Calculated properties

formula, case, method, remark, lower limit of the common logarithm of the Cu(111)-to-SiOCH uptake-rate ratio at 250 °C, lower limit of the common logarithm of the Cu(111)-to-SiOCH uptake-rate ratio at 400 °C, lower limit of the common logarithm of the Cu(111)-to-SiOCH uptake-rate ratio at 550 °C, "upper bound on log10 of the uptake-rate ratio, Cu(111) to SiOCH, at 250 °C", "upper bound on log10 of the uptake-rate ratio, Cu(111) to SiOCH, at 400 °C", "upper bound on log10 of the uptake-rate ratio, Cu(111) to SiOCH, at 550 °C"
bare Cu(111) against SiOCH (modelled by methylated amorphous SiO₂ with 2.8 Si-CH₃ and 1.4 OH per nm²), "initial uptake of TaCl5 after the inhibitor (dimethylamino)trimethylsilane (100 Pa; a layer with a one-molecule gap in each cell wherever it stays, which leaves SiOCH with none), precursor supplied at 10 Pa", transition-state theory on optB88-vdW//r2SCAN+rVV10 (no better than guessing on published processes), "r2SCAN+rVV10 missed its lab check on sticking probabilities; first steps on ideal surfaces, not a film's selectivity; one patch of a glass that a learned potential made; the limits are for a further step that takes 1 s or no time; the slab may have a lower form; this approach missed its lab check on selectivity", -4.2, -6.0, -7.1, 0.6, 1.3, 1.6